Calculated properties

## Ba2IrO6 (Fm-3m), (110) surface, 5.7 Å film
r²SCAN results
mean nearest-neighbour (NN) spacing: 2.044 Å
slab thickness d between the centres of the outermost atoms: 5.196 Å
shortest interatomic distance: 1.798 Å

## Na2TiNi2S4 (No. 2)
HSE06 results
remark: doubtful: the run may have ended in a false, metastable or unconverged electronic or spin state
density of states N(E) averaged over approximately EF ± 0.4 eV: 0.316 states/eV per atom

## BaAu3Bi3 (No. 176)
MS1 results
density of states N(E) averaged over approximately EF ± 0.4 eV: 0.378 states/eV per atom

## MoMnAs (No. 216)
PET-OMat-S (machine-learned potential) results
remark: without LO-TO splitting
highest-frequency Γ mode without LO–TO splitting: 302 cm-1

## CuGa2AsTe2, thin film exposing the (100) face, thickness ≈ 10 Å, indices referred to the ordered cell, Bi substituted for the outermost As
PBEsol results
remark: doubtful: the gap is so narrow that the bands may be crossed or inverted
computed lowest direct bandgap: 0.044 eV

## Sr2SnO4 (No. 138), W on the Sn site, site fraction 1/4
r2SCAN+rVV10 results
cell spin magnetic moment: 2 Bohr magnetons
max. atomic spin moment ms: 1.010 Bohr magnetons

## Sr2ScBiO6 (R-3)
PBEsol results
electron effective mass: 0.64 mₑ

## K2YO6I (110) surface (No. 225), 5.8 Å thin film
HSE06 results
ionization potential (IP): 6.64 eV

## HfNb2B4 (010) surface (No. 71), 8.3 Å thin film
r2SCAN+SOC results
density of states N(E) averaged over approximately EF ± 0.2 eV: 0.522 states/eV per atom

## YRhInGa4 (P4/mmm), Cu substituting for Ga, 1 in 16
PBEsol results
density of states N(E) averaged over approximately EF ± 0.4 eV: 0.305 states/eV per atom

## MgRu2Sn2 (No. 127), neutral Mg antisite on the Ru site, vs. pure elements, 30 atoms/cell
HSE06 results
remark: doubtful: it includes the strain energy of another functional's geometry
formation energy E_f: 1.10 eV

## Al2WO6 (No. 136), vanadium on the W site, site fraction 1/4
BEEF-vdW results
remark: doubtful
cell spin magnetic moment: 0.122 Bohr magnetons
max. atomic spin moment ms: 0.025 Bohr magnetons

## Bi2O2Se (I4/mmm)
PBEsol results
computed maximum bandgap in the neighbourhood of the Fermi energy: 0.441 eV
computed HOMO-LUMO gap: 0.441 eV

## Mg2YIn3 (C2/m), Zn substituting for In (next to 4 In, 4 Mg and 4 Y), 1 in 18
HISS results
density of states N(E) averaged over approximately EF ± 0.4 eV: 0.326 states/eV per atom

## ZrNbAlC (10-10) surface (No. 164), 8.3 Å thin film
MVS results
computed electronic band gap: 0.00 eV

## HfZrCTe (No. 186)
r2SCAN+SOC results
density of states N(E) averaged over approximately EF ± 0.4 eV: 0.248 states/eV per atom